Simulation summary

compound; space group; theory; maximum polar LO phonon wavenumber [cm⁻¹]
Ca1 Ni1 O9 P2 V1; #62; r2SCAN+U and HSE06; 1251
Cu1 Ga5 S8; #111; r2SCAN; 398